Calculated properties

r2SCAN+U run on monoclinic Ni3Ti2Te3O16 (#8) finished: elastic constant C11 = 199 GPa, elastic constant C12 = 77.1 GPa, elastic constant C13 = 50.1 GPa, elastic constant C22 = 257 GPa, elastic constant C23 = 62.0 GPa, elastic constant C33 = 125 GPa
r2SCAN run on Ti2Mn2Fe2GeSi (P-4m2) finished: slope of ln(magnetic moment) vs. ln(volume) = 1.21, incompressibility K = 128 GPa